Computed values

| compound | symmetry | system | method | remark | substitution energy [eV] |
|---|---|---|---|---|---|
| orthorhombic CdZn₂Te₃ | C222₁ | B on the Zn site (site 2 of 2), 1/8 substitution | r²SCAN+D3(BJ) | - | 3.65 |
| trigonal HfZr₂PtTe₈ | P3m1 | Bi_Te (site 3 of 8), 1 in every 32 substituted | r²SCAN+D3(BJ) | - | 1.67 |
| Ta₅Te₂ | - | Nb_Ta (next to 13 Ta and 1 Te) in a sheet, 1 in every 20 substituted | PET-MAD-S 1.6 (machine-learned potential) | - | -0.09 |
| hexagonal Pt₂B | P6₃/mmc | Co_Pt, 1 in every 16 substituted | PBEsol | - | 0.43 |
| monoclinic Ag₂PbBr₄ | C2/m | S_Br (2-fold site), 1 in every 16 substituted | HSE06 | doubtful: it includes the strain energy of another functional's geometry | 2.09 |
| orthorhombic Hf₄CN | Cmmm | W_Hf (next to 2 C and 1 N), 1 in every 16 substituted | PBEsol | - | 0.93 |
| rhombohedral Zn₂In₂S₅ | R3m | Cd_Zn (site 1 of 2), 1 in every 8 substituted | r2SCAN | doubtful: it includes the strain energy of another functional's geometry | 0.37 |
| rhombohedral Ga₃PSb₂ | R3 | In_Ga (site 3 of 4), 1 in every 24 substituted | SevenNet-0+D3(BJ) (machine-learned potential) | - | 0.37 |
| WC-type RuB | - | Ag_Ru, 1 in every 18 substituted | AM05 | doubtful: it includes the strain energy of another functional's geometry | 3.62 |
| monoclinic Hf₅FeSb₂ | C2/c | Mo_Fe, 1 in every 4 substituted | PET-OMat-S (machine-learned potential) | - | 0.83 |
| CsCl-type RhIn | Pm3̄m | Pb_Rh, 1 in every 16 substituted | r2SCAN | - | 3.61 |
| NbMo5 | C2/m | W substituting for Nb, 1 in 6 | HSE06 | doubtful | 0.22 |
| orthorhombic PNF₂ | Cmc2₁ | Ge_N, 1 in every 8 substituted | PBEsol+D3(BJ) | doubtful: it includes the strain energy of another functional's geometry | 3.56 |
| chalcopyrite CuInSe₂ | - | Li_In, 1 in every 10 substituted | PBEsol | - | -0.30 |
| Cu2Sb2S5 | - | Cd substituting for Sb in a sheet, 1 in 8 | N12 | doubtful: it includes the strain energy of another functional's geometry | 0.38 |
| AlBAs2 | P-4m2 | Se substituting for As (next to 2 Al and 2 B), 1 in 16 | r²SCAN+D3(BJ)-ATM+SOC | doubtful | 0.71 |
| tetragonal Ga₄BP₅ | I4̄m2 | Ge_P (site 2 of 3), 1 in every 25 substituted | r2SCAN | - | 1.49 |
| α-Si₃N₄ | - | Te_Si (site 2 of 2), 1 in every 12 substituted | rVV10 | doubtful: it includes the strain energy of another functional's geometry | 7.91 |
| W5Al2C3 | R-3m | Re substituting for W (site 3 of 3), 1 in 20 | rev-vdW-DF2 | doubtful: it includes the strain energy of another functional's geometry | 0.18 |
| cubic TiPdNi₄ | F4̄3m | Au_Pd, 1 in every 4 substituted | r2SCAN | - | -0.01 |
| AlB2-type ScB₂ | - | Ca_Sc, 1 in every 8 substituted | TM | doubtful: it includes the strain energy of another functional's geometry | 2.87 |
| H4CdCN2OCl2 | P-1 | Te substituting for Cl (2-fold site), 1 in 8 | r²SCAN+rVV10 | - | 3.22 |
| tetragonal AgInSe₂ | - | Al_In, 1 in every 8 substituted | PBEsol | - | -0.75 |
| Ta5Si3 | Fmmm | Sn substituting for Si (site 1 of 3), 1 in 12 | PBEsol | - | 1.62 |
| Pb2CdSnSe4 | P2/m | Cu substituting for Cd, 1 in 4 | r2SCAN | doubtful | 1.12 |
| hexagonal LaZnSi | P6̄m2 | Li_Zn, 1 in every 8 substituted | HSE06 | - | 0.62 |
| hexagonal Ta₂CN | P6̄m2 | S_C, 1 in every 8 substituted | vdW-DF-cx | doubtful: it includes the strain energy of another functional's geometry | -1.19 |
| tetragonal MgLa₂Al | P4/mmm | Zn_Al, 1 in every 8 substituted | HSE06 | doubtful: it includes the strain energy of another functional's geometry | 0.16 |
| orthorhombic Ag₂SnSe₃ | Fdd2 | Mn_Ag (site 1 of 3), 1 in every 8 substituted | PBEsol | - | 0.18 |
| tetragonal Mg₄AlSn | P4/mmm | Hg_Al, 1 in every 4 substituted | HSE06 | doubtful: it includes the strain energy of another functional's geometry | -0.86 |
| hexagonal Mg₂LaZn₃ | P6/mmm | Ni_Zn, 1 in every 18 substituted | HSE06 | doubtful | 0.32 |
| hexagonal ordered In₀.₇₅Ga₀.₂₅Se | P6̄m2 | P_Se (site 1 of 4), 1 in every 24 substituted | PET-OMat-S (machine-learned potential) | doubtful: it includes the strain energy of another functional's geometry | 1.34 |